Crystal, Symmetry, System, Functional, Remark, Result
"hydroxylated monoclinic HfO2(-111) surface (2.3 terminal OH/nm², 2.3 bridging OH/nm²)", -, "surface O atom (bonded to Hf, and to Hf of the adsorbate; accepting an H bond from O; 0.2 Å above the adsorbate-free surface's top heavy atom) beside the adsorbed product of the step (O)2Hf(NMe2)2* + H2O → (O)2Hf(NMe2)(OH)* + HNMe2 (earlier: Hf(NMe2)4 binds at O-H and loses NMe2 as HNMe2, then the grafted group loses NMe2 as HNMe2 to another O-H), areal coverage of 0.76 per square nanometer", r2SCAN ΔSCF on r2SCAN+rVV10 geometries, "its lab check passed, but had no case like this; the product may have lower forms", "core-level O 1s binding energy (from the vacuum level of the adsorbate-free surface, calibrated to one measured line) 534.36 eV; core-level O 1s binding-energy shift (relative to the substrate's own line) -0.85 eV; initial-state part of the O 1s shift (relative to the substrate's own line) -0.99 eV; final-state (screening) part of the O 1s shift (relative to the substrate's own line) 0.14 eV"
F occupying the oxygen site in amorphous 1:3:2 In-Ga-Zn oxide, -, "O site originally coordinated by three Ga at 1.86, 1.87 and 2.19 Å and one In at 2.30 Å", HISS, a learned potential made the glass; not checked against measurements; one site in one model, "reaction energy of filling the O vacancy (negative if favourable) (from ½F2, charge 0 when empty and +1 when filled, Fermi level at the conduction band minimum) -3.76 eV; reaction energy of filling the O vacancy (negative if favourable) (from ½F2, charge +2 when empty and +1 when filled, Fermi level at the conduction band minimum) -5.14 eV"
TiN(100) (clean surface), -, "TiCl4 adsorbed on a full inhibitor layer of acetylacetone (enol) (bound by Hacac → C5H7O2* + ½ H2; 3.4 per nm²), supercell area of 1.78 nm²", transition-state theory on rev-vdW-DF2//r2SCAN+rVV10, "not checked against measurements; the adsorbed precursor is ionized, so this holds only at about one per cell; with estimated vibrations", Arrhenius activation energy of molecular desorption (250 °C) 0.67 eV; log10 of the rate constant of molecular desorption in s⁻¹ (150 °C) 8.2; log10 of the rate constant of molecular desorption in s⁻¹ (250 °C) 9.8; log10 of the rate constant of molecular desorption in s⁻¹ (350 °C) 10.8
cubic diamond (C), -, "interstitial N atom, charge state q = 0, spin S = 1/2, defect density 1×10²⁰ cm⁻³", HSE06 (partly with r2SCAN force constants) + T-matrix and Boltzmann transport, "the same calculation in r2SCAN missed its lab check; leaves out scattering by the defect's spin or reorientation; from a small supercell, whose images affect the defect strongly", mean phonon-defect scattering rate from the force-constant change alone (4 THz) 0.15 ns⁻¹; mean phonon-defect scattering rate from the force-constant change alone (6 THz) 0.87 ns⁻¹; mean phonon-defect scattering rate from the force-constant change alone (8 THz) 3.3 ns⁻¹; mean phonon-defect scattering rate from the force-constant change alone (12 THz) 32 ns⁻¹; mean phonon-defect scattering rate from the force-constant change alone (16 THz) 100 ns⁻¹; mean phonon-defect scattering rate from the force-constant change alone (24 THz) 80 ns⁻¹
an adlayer of Al(CH3) on Pt(111), -, 1.29 nm² cell, rev-vdW-DF2, not checked against measurements, "mean formation energy per adsorbate (9.3 per nm², against Al(s), CH4(g) and H2(g)) -1.47 eV; mean formation energy per adsorbate (10.1 per nm², against Al(s), CH4(g) and H2(g)) -1.31 eV"
w-GaN:Gd with Gd at 8.33% of cation sites, -, "zero external stress, random alloy modelled by one Ga44Gd4N48 SQS", r2SCAN+rVV10, -, density 6.390 g/cm³; effective polar phonon frequency (perpendicular to c) 532 cm-1; effective polar phonon frequency (along c) 495 cm-1
the aqueous oxidation of the Si-H bond of SiH(SiH3)2-H (a cluster model of silicon) by HO2⁻, -, "1 further explicit water, etchant at 1 mol/L, multistep oxidation", DLPNO-CCSD(T)/CBS//B3LYP-D4 plus ωB97M-V/SMD solvation, "this method missed its lab check; in ωB97M-V/SMD it lies below a neighboring minimum, so is no barrier from that side; with so few waters the separated reactants lie too high, so the etchant seems too reactive", "Gibbs energy of the first transition state relative to the separated reactants (Si-O forms, 25 °C) 28.8 kJ/mol"
"methylated amorphous SiO2 (a model of SiOCH), with 2.8 Si-CH3 and 1.4 OH per nm²", -, "reaction O-[C3H9Si]* + Ru(EtCp)2 → O-Ru(EtCp)* + [C3H9Si]EtCp (Ru(EtCp)2 = bis(ethylcyclopentadienyl)ruthenium) at a full inhibitor layer of (dimethylamino)trimethylsilane (bound by SiMe3(NMe2) + H* → SiC3H9* + C2H7N; 0.7 per nm²), 1.45 nm² cell, gas at 10 Pa", transition-state theory on rev-vdW-DF2//r2SCAN+rVV10, "not checked against measurements; a higher saddle may lie on the way; from a constrained structure, not a true saddle; one patch of a glass that a learned potential made; the slab may have a lower form; with estimated vibrations", log10 of the rate constant of the reaction from the adsorbed state in s⁻¹ (250 °C) -22.3
clean Ru(0001), -, "reaction Ru(EtCp)2 → C14H17Ru* + H* (by C-H scission; Ru(EtCp)2 = bis(ethylcyclopentadienyl)ruthenium) at a full inhibitor layer of chlorotrimethylsilane (bound by SiMe3Cl → SiC3H8Cl* + ½ H2; 1.9 per nm²), less one molecule per cell,, supercell area of 1.57 nm²", optB88-vdW//r2SCAN+rVV10, "not checked against measurements; an unconfirmed saddle; the inhibitors move aside, over an unknown barrier; the reference layer relaxed to a lower form", "transition-state energy (relative to the separated reactants) -0.88 eV; activation barrier (from the adsorbed state) 0.58 eV; shift of the transition-state energy by the inhibitor (inhibited less uninhibited surface, each at its best site) 0.80 eV"
4-hydroxypent-3-en-2-one (acetylacetone enol) adsorbed on the bare InP (110) facet, -, "coverage 0.68 × 10¹⁴ cm⁻², molecular state", r2SCAN+rVV10, -, shortest bond from adsorbate O to surface In 2.31 Å; largest change in C-O bond length on adsorption 0.020 Å; largest change in O-H bond length on adsorption -0.016 Å; largest change in C-C bond length on adsorption -0.016 Å
atomic I adsorbed on Ni/Si-terminated NiSi(111) precovered with 1.9 (Cp) per nm², -, A = 1.54 nm², rev-vdW-DF2, this method missed its lab check on clean surfaces, adsorption energy (negative if bound) -2.96 eV
polar orthorhombic (Pca21) Hf0.5Zr0.5O2 with V on 12.5% of the cation sites and compensating vacancies on 3.12% of the cation sites, -, "stress-free, one quasi-random Zr14Hf13V4O64 cell", r2SCAN+rVV10, "not checked against measurements; uncertain, as one strain is very soft", Hill bulk modulus 92 GPa; Hill shear modulus 44 GPa
reaction of the SiGe model cluster SiH2(GeH3)-GeH3 with OH⁻ and N(CH3)4⁺ in water that breaks the Si–Ge bond, -, "3 additional explicit water molecules, 1 M preassociated etchant, associative pathway", PBE0-D3(BJ)/SMD//B3LYP-D4, this method missed its lab check; the change with temperature is unreliable; a structure keeps a stray imaginary mode; the vibrations don't confirm a saddle; ωB97M-V's barriers for Ge and SiGe are far above those from measured etch rates, "log10 of the Eyring rate per bond in s⁻¹ (80 °C, 1 mol/L of preassociated etchant) 3.8"
molybdenite (MoS2), "P63/mmc, hexagonal", "interstitial H atom, chemical potentials referenced to the elemental phases", rev-vdW-DF2 with HSE06 band edges, not checked against measurements, formation energy with Fermi level in mid gap 1.36 eV; most stable charge with Fermi level in mid gap 1 e
amorphous gallium-zinc oxide (2:1 Ga:Zn), -, "O atom (bonded to 2 Ga and 1 Zn; to 2 Ga and 2 Zn without the defect; 2.92 Å from the defect) at an O vacancy holding one H (charge +1; as H on metal; the missing O was bonded to 2 Ga and 1 Zn; nearest metals Ga at 1.8 Å, Zn at 2.2 Å, Ga at 2.8 Å, Ga at 3.1 Å and Ga at 3.3 Å)", LAK on r2SCAN geometries, such values missed their lab check; a learned potential made the glass, quadrupole coupling C_Q of ¹⁷O 4.82 MHz
"loss of one H atom from adsorbed CH3OH to the Mo(110) surface, leaving CH2OH* and H*, at a CH2CHCH2 precoverage of 2.7 per nm²", -, A = 1.12 nm², harmonic transition-state theory on rev-vdW-DF2, this method missed its lab check on clean surfaces' barriers; any barrier to entering the layer is left out, "log10 of the reaction probability per collision from the gas (300 °C, if the layer doesn't block it) -3.9"
rutile TiO2, -, F at the O position, r2SCAN with HSE06 band edges + a polaron self-interaction correction, the host's gap is unsure; this method missed its lab check, transition level above valence band (+1/0) 3.26 eV; transition level below conduction band (+1/0) 0.12 eV
SiC, "P63mc, hexagonal", "substitutional As on the C site at the (4,1) stacking fault on the (0001) plane, 4H polytype, Zhdanov stacking sequence running towards the silicon face, in the +1 charge state", PBEsol on rescaled r2SCAN geometries (VASP), not checked against measurements; uncertain by about 0.005 eV from the potential step across the fault, "segregation energy (on the site nearest the fault plane, negative if bound, from the bulk's hexagonal site, from the side of the polar fault on which the guest's energy is lower) 0.108 eV; segregation energy (on the lowest site near the fault, negative if bound, from the bulk's hexagonal site, from the side of the polar fault on which the guest's energy is lower) 0.003 eV"
self-trapped holes (a peroxide at charge +2) in amorphous In-Ga-Zn oxide (In:Ga:Zn = 2:1:2), -, "on atoms within a few Å of an O site at the top of the valence band, originally bonded to In at 2.06 Å, In at 2.08 Å, Zn at 2.09 Å, Zn at 2.20 Å, Fermi level at the conduction band minimum, against the perfect film", HSE06 (relaxed in HSE06), "a learned potential made the glass; not checked against measurements, and a related check on crystals missed; one site in one model", formation energy (charge +2) 3.32 eV
clean Co(0001), -, "C atom (bonded to 3 H and C; one of 2 alike) of intact adsorbed iPrOH, areal coverage of 1.19 per square nanometer", r2SCAN ΔSCF on r2SCAN+rVV10 geometries, the hole is probably overscreened in this small cell, "core-level C 1s binding energy (from the Fermi level, calibrated to one measured line) 284.80 eV"
Hf(NH2)Cl4* → HfCl4* + NH2* on Hf/N-terminated HfN(100), -, -, RPBE//rev-vdW-DF2, this method puts whole depositions too far uphill; the program warned about an electronic state, reaction energy (each species adsorbed separately) 0.41 eV
clean Cu(111), -, "reaction benzotriazole → C6H5N3* (with its ring open), supercell area 0.88 nm², p_gas = 10 Pa", transition-state theory on r2SCAN+rVV10, "this method missed its lab check on sticking probabilities; the product can fall back, so it assumes a further step that takes 1 s; with estimated vibrations", "log10 of the net rate per site in s⁻¹, ignoring competing reactions (150 °C) -3.2; log10 of the net rate per site in s⁻¹, ignoring competing reactions (250 °C) -5.1; log10 of the net rate per site in s⁻¹, ignoring competing reactions (350 °C) -6.4; log10 of the net rate per site in s⁻¹, ignoring competing reactions (450 °C) -7.4"
"wurtzite AlN alloyed with Mg and Si at 8.33% and 8.33% of the cation sites, respectively", -, "stress-free, one Al40Mg4Si4N48 SQS, most favourable unconstrained ferroelectric reversal path identified in a cell of 48 f.u.", r2SCAN+rVV10, not checked against measurements, switching barrier 86.3 meV per formula unit
amorphous InGaZnO4, -, "O atom (neighbours Ga at 1.86 Å (which has 4 O), In at 2.15 Å (6 O), In at 2.16 Å (5 O); 2.57 Å from the defect) at interstitial H (charge -1; as H on metal; nearest metals Zn at 1.7 Å, Ga at 1.7 Å, Ga at 3.1 Å, In at 3.4 Å and In at 3.4 Å)", HSE06 on r2SCAN geometries, such values missed their lab check; a learned potential made the glass; usually not the lowest form at this charge; includes a lasting rearrangement of the glass, quadrupole coupling C_Q of ¹⁷O 3.97 MHz; field-gradient asymmetry η 0.45
monoclinic ZrO2, -, "oxygen divacancy, charge +1, spin 1/2, on the O site with 4 Zr at a mean 2.21 Å and the O site with 3 Zr at a mean 2.09 Å, about C1 symmetry, nucleus: Zr with 7 O at 2.05 to 2.28 Å, 6.3 Å from the atom with the most spin", r2SCAN on HSE06 geometries, "hardly checked against measurements for such a metal; the orbital term is left out, and may be large; the isotropic part lacks core polarization; in a test radical the isotropic part was over 25% off the all-electron value", axial ⁹¹Zr hyperfine coupling b (A∥ = a + 2b) -0.53 MHz
CCHN adsorbed on Al/Ni-terminated NiAl(110), -, -, rev-vdW-DF2, -, net Bader charge on the adsorbate -2.19 e; work function change on adsorption (one adsorbate per 0.94 nm²) -0.22 eV; highest harmonic wavenumber of the adsorbate 3005 cm-1
substitutional H on the S site in freestanding 1T-SnS2 monolayer, -, -, r2SCAN+rVV10+SOC, such values missed their lab check, transition level above valence band (+1/0) 1.48 eV; transition level below conduction band (+1/0) 0.48 eV; transition level relative to the vacuum level (+1/0) -5.64 eV; transition level above valence band (0/-1) 2.00 eV; transition level below conduction band (0/-1) -0.04 eV; transition level relative to the vacuum level (0/-1) -5.11 eV
amorphous In-Ga-Zn oxide (In:Ga:Zn = 4:1:1), -, "O atom (bonded to 3 In and 1 Ga; 3.82 Å from the defect) at interstitial H (charge -1; as a hydroxyl; nearest metals In at 2.3 Å, Zn at 2.4 Å, In at 2.6 Å, In at 2.7 Å and In at 3.4 Å)", LAK on r2SCAN geometries, "such values missed their lab check; a learned potential made the glass; it may ionize in a larger cell; metals trap two of the electrons, and in HSE06 such forms are almost never as stable as charge +1; includes a lasting rearrangement of the glass", quadrupole coupling C_Q of ¹⁷O 2.51 MHz
the transition state of the gas-phase oxidative addition Rh(acac) + H2O → RhH(acac)(OH), -, triplet path; acac: acetylacetonate, ωB97X-D3(BJ), -, magnitude of the imaginary frequency 1081 cm-1; total Hirshfeld charge on the first reactant's atoms 0.12 e; net spin population on the first reactant's atoms 1.81
gaseous InBr, -, name: indium monobromide, binary-encounter-Bethe (BEB) theory on Hartree-Fock orbitals with an ωB97M-V threshold, not checked against measurements, total electron-impact ionization cross section at 70 eV 8.54 Å²; total electron-impact ionization cross section at 100 eV 8.03 Å²; total electron-impact ionization cross section at 200 eV 6.21 Å²; total electron-impact ionization cross section at 500 eV 3.67 Å²; total electron-impact ionization cross section at 1000 eV 2.24 Å²
gaseous PtMe2, -, name: dimethylplatinum, ωB97M-V//ωB97X-D3(BJ), not checked against measurements, vertical ionization energy 8.32 eV; adiabatic ionization energy 8.29 eV; adiabatic electron affinity 0.95 eV
lanthanum nickel carbide LaNiC2, "Amm2, orthorhombic", "r²SCAN geometry, a < b < c setting", LAK, -, ballistic conductance per area (across the (111) plane) 0.474 ×10¹⁵ S/m²